DFT results

We ran hybrid DFT (HSE06) on delta-manganese orthogermanate (remark: not the ground state) and found that its computed band gap is 2.23 eV.
When MgCa2S3 (P-3m1) is calculated with DFT (r2SCAN), the formation energy is -2.19 eV per atom.
When AlNiNO(1 0 0) surface (P4/nmm) (5.3 Å thick film) is calculated with DFT (PBEsol), the density of states within about 0.2 eV of the Fermi level is 0.379 states/eV per atom, the spin polarisation near the Fermi level is 18.56 % and the largest spin moment on one atom is 0.381 μB.
When a sheet of BiSb2Te4 (R-3m) (1 layer) is calculated with DFT (r2SCAN) (remark: doubtful: it includes the strain energy of another functional's geometry), the formation energy is -0.07 eV per atom.
We ran DFT (r2SCAN) on a Mo-for-Nb substitution (MoNb) in A15 InNb3 (substituted fraction x = 1/24) and found that its density of states within about 0.4 eV of the Fermi level is 1.168 states/eV per atom.
When AlZr2Mg (I4/mmm) is calculated with hybrid DFT (HSE06), the density of states within about 0.4 eV of the Fermi level is 0.683 states/eV per atom.
We ran PET-MAD-S 1.6 (machine-learned potential) on Sn2CdZnSb4 (I-4) and found that its bulk modulus is 42 GPa.
When a (100) film of Y2Mo2Ge2C (about 9 Å thick (on the ordered crystal's own axes), with W for the outermost Mo) is calculated with hybrid DFT (HSE06), the density of states within about 0.2 eV of the Fermi level is 0.393 states/eV per atom.